First-principles data

NH<sub>2</sub>* decomposition into NH* and H* on molybdenum (110) precovered with 12.5 NH nm⁻², 1.12 nm² surface supercell
functional: harmonic transition-state theory on rev-vdW-DF2
remark: this method missed its lab check on clean surfaces' barriers; the barrier may be too high, as the path starts above the reactants' lowest state
log10 of the forward rate constant in s⁻¹ at 200 °C: 3.7
log10 of the forward rate constant in s⁻¹ at 300 °C: 5.4
log10 of the forward rate constant in s⁻¹ at 400 °C: 6.6

elementary step *Al(CH<sub>3</sub>) + *H → *Al + *CH<sub>4</sub> over Rh(111)
functional: harmonic transition-state theory on optB88-vdW//rev-vdW-DF2
remark: the same calculation in rev-vdW-DF2 missed its lab check on barriers
log₁₀(k<sub>1</sub>/s⁻¹), forward step, per site with θ = 1 for each adsorbed reactant, T = 200 °C: -4.8
log₁₀(k<sub>1</sub>/s⁻¹), forward step, per site with θ = 1 for each adsorbed reactant, T = 300 °C: -1.8
log₁₀(k<sub>1</sub>/s⁻¹), forward step, per site with θ = 1 for each adsorbed reactant, T = 400 °C: 0.4
log10(k<sub>rev</sub>/s⁻¹) at 300 °C, per site at unit coverages: 2.1

loss of one H atom from adsorbed NH<sub>3</sub> to the Ir(211) surface, leaving NH<sub>2</sub>* and H*
functional: harmonic transition-state theory on optB88-vdW//rev-vdW-DF2
remark: the same calculation in rev-vdW-DF2 missed its lab check on barriers
log10 of the forward rate constant in s⁻¹ at 200 °C: 3.8
log10 of the forward rate constant in s⁻¹ at 300 °C: 5.3
log10 of the forward rate constant in s⁻¹ at 400 °C: 6.4
log10(k<sub>rev</sub>/s⁻¹) at 300 °C, per site at unit coverages: 0.0
reactive sticking coefficient at 300 °C (log10): 0.0

the reaction Ru(dmpd)2* + O* → Ru(dmpd)* + CH3C(CH2)CHC(CH2)(CH3)O* on Ru(10-15), dmpd: 2,4-dimethylpentadienyl
functional: harmonic transition-state theory on RPBE//rev-vdW-DF2
remark: a much lower path may exist; only an estimate, as no saddle converged
log₁₀(k<sub>1</sub>/s⁻¹), forward step, per site with θ = 1 for each adsorbed reactant, T = 200 °C: -9.6
log₁₀(k<sub>1</sub>/s⁻¹), forward step, per site with θ = 1 for each adsorbed reactant, T = 300 °C: -5.3
log₁₀(k<sub>1</sub>/s⁻¹), forward step, per site with θ = 1 for each adsorbed reactant, T = 400 °C: -2.3
log10(k<sub>rev</sub>/s⁻¹) at 300 °C, per site at unit coverages: -12.2